Calculated properties

In the lab, unstrained InSb (sphalerite, F-43m) shows a band gap of 0.17 eV (300 K, direct). We ran PBEsol0 on wurtzite indium(III) antimonide (under biaxial strain of +1.6% in the (0001) plane, other dimensions fixed) and found that its computed smallest direct gap is 0.612 eV.
We ran DFT-PBEsol on Li2VBiO6 in R3, no. 146 ((0001)-plane biaxial strain: +2%) and found that its volume is 11.4 Å³ per atom.
When GaYN2 in P3m1, no. 156 is calculated with SevenNet-0+D3(BJ) (machine-learned potential) (remark: doubtful: it relaxed to a cell whose proportions differ from the given one's by over 8%), the volume is 15.1 Å³ per atom.
When PbSi3Ge4 in P-4m2 is calculated with SCAN (remark: doubtful), the density of states within about 0.2 eV of the Fermi level is 0.025 states/eV per atom.